As measured, Fe3N (P6322) has a saturation moment per atom of 1.49 μB (ε, 298 K).
Task: estimate the RPBE result for epsilon-triiron nitride.
Answer: magnetic moment 1.57 μB per atom